Calculations on a B atom (in BCl2; bonded to 2 Cl, and to C of the surface) of reacted BCl3 (split into CH3BCl2 (with CH3 from the slab, with no bond to the surface) and Cl (on Si)) on OSiMe3- and OH-terminated amorphous SiO₂ (2.1 and 2.1 per nm², respectively) (0.69 nm⁻² coverage) with r2SCAN ΔSCF on r2SCAN+rVV10 geometries (remark: its lab check passed, but had no case like this; one small patch, and a learned potential made the glass; the surface is metastable, as it has a lower form; other products may be lower) yield a B 1s BE (vs. E_vac of the adsorbate-free surface, one-point calibration to experiment) of 197.49 eV. With r2SCAN on HSE06 geometries, we obtain for a fluorine–aluminum defect pair (F_O–Al_Hf) in hafnium zirconate (HfZrO₄) (Pc) (polar orthorhombic phase, Hf and Zr in alternate (001) planes, charge -1, spin 1/2, on the O site with 2 Hf and 1 Zr at a mean 2.11 Å, about C1 symmetry, nucleus: F with 1 Al at 1.93 Å, 1 Hf at 2.40 Å and 1 Zr at 2.56 Å, part of the defect, 2.56 Å from the atom with the most spin) a N↑ − N↓ in the atom's Voronoi cell of 0.009 electrons.